- tetragonal ZrNbAs (I4/mmm, #139), +0.8% (001) biaxial strain: PBEsol volume 18.2 Å³ per atom